compound & symmetry & functional & calculated DD-RSH-CAM direct–fundamental gap difference Eg,dir − Eg [eV] \\
\hline
malayaite (CaO5SiSn) & - & DD-RSH-CAM with spin-orbit coupling & 0.15 \\
BaSe3 & P-421m & DD-RSH-CAM with spin-orbit coupling & 0.07 \\
wurtzite SeZn & - & DD-RSH-CAM with spin-orbit coupling & 0.00 \\
ordered Ga0.25Al0.75N & Cm & DD-RSH-CAM with spin-orbit coupling & 0.00 \\
HgS2SeZn2 & Cmc21 & DD-RSH-CAM with spin-orbit coupling & 0.00 \\
lead hafnium sulfide (PbHfS3) & Pnma & DD-RSH-CAM with spin-orbit coupling & 0.19 \\
zirconium tin oxide (ZrSnO4) & Cmmm & DD-RSH-CAM with spin-orbit coupling & 0.00 \\
calcium indium nitride (Ca3InN3) & P63/m & DD-RSH-CAM with spin-orbit coupling & 0.34 \\